{"formula": "baddeleyite (ZrO₂)", "case": "Ni-for-Zr substitution (Ni_Zr), charge +1, spin 1/2, about C1 symmetry, nucleus: Zr with 7 O at 2.04 to 2.26 Å, 4.23 Å from the atom with the most spin", "xc": "HSE06 hybrid DFT", "remark": "hardly checked against measurements for such a metal; a lower, rearranged state exists; the isotropic part is numerically unsure by about 3 MHz; the isotropic part lacks core polarization", "zirconium-91 principal hyperfine coupling (smallest in magnitude) [MHz]": -0.46, "⁹¹Zr hyperfine interaction tensor eigenvalue of second-largest magnitude [MHz]": -0.57, "largest-magnitude principal value of the ⁹¹Zr hyperfine tensor [MHz]": -1.37}
{"formula": "ZrHfO₄", "sg": "Pc", "case": "W–N defect pair (W_Hf–N_O), polar orthorhombic phase, Hf and Zr in alternate (001) planes, charge -1, spin 1, on the O site with 2 Hf and 2 Zr at a mean 2.19 Å, about C1 symmetry, nucleus: Zr with 6 O at 2.07 to 2.27 Å and 1 N at 2.09 Å, 3.4 Å from the atom with the most spin", "xc": "HSE06 hybrid DFT", "remark": "hardly checked against measurements for such a metal; the isotropic part is numerically unsure by about 3 MHz; the isotropic part lacks core polarization", "zirconium-91 principal hyperfine coupling (smallest in magnitude) [MHz]": -3.56, "⁹¹Zr hyperfine interaction tensor eigenvalue of second-largest magnitude [MHz]": -4.55, "largest-magnitude principal value of the ⁹¹Zr hyperfine tensor [MHz]": -5.15}